Calculated properties

When W(110) (A2, bcc) with a thin melt-quenched TiN cap (layer areal density 44 atoms/nm², average of 2 samples, 114 Å² in-plane cell) is calculated with r²SCAN (remark: a learned potential made the layer), the mean W-N bond length between added atoms and the substrate is 2.15 Å and the mean W-Ti bond length between added atoms and the substrate is 3.03 Å.